formula; space group; functional; remark; formation energy per atom [eV per atom]
Ca3Mo2O7; I4/mmm; r2SCAN+rVV10; doubtful: it includes the strain energy of another functional's geometry; -2.7
tetragonal SrTeSe2; P4mm, no. 99; HSE; -; -1.0
trigonal molybdenum palladium silicide MoPd3Si5; P3m1, no. 156; LDA; doubtful: it includes the strain energy of another functional's geometry; -0.2
hexagonal NbVCo6 intermetallic; P-6m2, no. 187; r²SCAN; -; 0.0
AgZn2AlTe4; I-42m; r2SCAN+rVV10; -; -0.5
tetragonal La4Ni6Au2SiGe7; I-42m, no. 121; AM05; doubtful: it includes the strain energy of another functional's geometry; -0.7
Zn2Si2P3As; C2; r²SCAN; -; -0.4
RhAl2; Fm-3m; GGA-PBEsol; -; -0.6
orthorhombic In2BiSbO8; Immm, no. 71; MS1; -; -1.4
orthorhombic Ta5Mo intermetallic; Cmmm, no. 65; HSE; doubtful: it includes the strain energy of another functional's geometry; -0.1
orthorhombic Mo4Co3Ir intermetallic; Pmm2, no. 25; SCAN; doubtful: it includes the strain energy of another functional's geometry; 0.0
monoclinic indium selenide In2Se; C2/m, no. 12; WC; doubtful: it includes the strain energy of another functional's geometry; -0.3